compound & symmetry & functional & remark & volume [Å³ per atom] \\
\hline
ordered Ge$_{0.4}$Sn$_{0.6}$SSe & P3m1, #156 & LDA & doubtful: it relaxed to a cell whose proportions differ from the given one's by over 8% & 22 \\